Simulation summary

formula  method  remark  work of separation [J/m²]  work of adhesion (at most twice the metal's surface energy) [J/m²]  contact angle [degrees]
Pt(111)/SrMoO4(112) (scheelite type) interface  r2SCAN+rVV10  this method failed a lab check: a work of adhesion's change between two substrates  0.70  0.70  132